First-principles data

Formula & System & Theory & Remark & Result \\
\hline
slab model of the orthorhombic Pca21 ZrO2 (010) surface (free-standing, 2 cation layers) & bulk P ∥ c, clean slab & HSE06 on r2SCAN+rVV10 geometries & not checked against measurements; it may have no barrier to the lower form; only metastable; the k-mesh can miss a band edge & mean electron affinity χ of the two faces, referenced to the bulk conduction band minimum 2.44 eV \\
isolated slab with 12 metal-atom layers built from bulk P42/nmc Hf0.5Zr0.5O2 in the (100) orientation & clean slab, Hf and Zr on alternating planes, indexed to a 3.6 × 3.6 × 5.2 Å bulk cell & r2SCAN+rVV10 & not checked against measurements; the k-mesh can miss a band edge & mean electron affinity χ of the two faces, referenced to the bulk conduction band minimum 1.43 eV \\
a free-standing (100) film of 6 cation layers cut from polar orthorhombic (Pca21) HfO2 & polar axis c, with 2 NH3 taken up on each face per 25 Å² cell & r2SCAN+rVV10 & not checked against measurements; the lowest empty level may be a vacuum state; it may have no barrier to the lower form; sensitive to the arrangement of H; only metastable; the k-mesh can miss a band edge & EA (average of both surfaces) 0.47 eV; calculated energy band gap (counting any surface states) 3.9 eV \\
unsupported 5-cation-layer slab model of the (111) surface of cubic fluorite CeO2 (Fm-3m) & 3 HCl adsorbed on each surface per 51 Å² cell & r2SCAN+rVV10 & not checked against measurements; sensitive to the arrangement of H; the k-mesh can miss a band edge & mean electron affinity χ of the two faces, referenced to the bulk conduction band minimum 6.24 eV \\
free-standing wurtzite (P6_3mc) GaN(0001) slab with 3 cation layers & 2×2 surface unit cell (35 Å²) with 3 each of OH⁻ and H⁺ adsorbed on the positive and negative sides, respectively & r2SCAN+rVV10 & not checked against measurements; sensitive to the arrangement of H; the k-mesh can miss a band edge & χ (bulk CBM, P⁺ surface) 2.66 eV \\